Computed values

Task: estimate the HSE06 on r2SCAN geometries result for a Ga atom (neighbours O at 1.86, 1.86, 1.91 and 1.92 Å; nearest metal Ga at 2.97 Å; 5.27 Å from the defect) at an O vacancy (charge +1; the missing O was bonded to 1 In and 2 Zn; nearest metals Zn at 1.7 Å, In at 2.2 Å, Zn at 2.3 Å, Zn at 3.7 Å and In at 4.0 Å) in amorphous InGaZnO4 of low density (5.24 g/cm³) (remark: a learned potential made the glass; this form is never the stable one in HSE06).
Answer: net s spin on the atom (in its PAW sphere) 0.001 electrons, net p spin on the atom (in its PAW sphere) 0.001 electrons and net d spin on the atom (in its PAW sphere) 0.001 electrons